DFT results

Compound  Space group  Functional  Result
(0001)-oriented AcAlCa surface  P6<sub>3</sub>/mmc, no. 194  DFT-r2SCAN  γ<sub>surf</sub> 0.82 J/m^2
lithium borocarbide (LiBC)  P6<sub>3</sub>/mmc, no. 194  QSGW with the vertex  fundamental gap from vertex-corrected quasiparticle self-consistent GW 1.85 eV; minimum vertical gap E<sub>g</sub>,dir at the vertex-corrected QSGW level 2.18 eV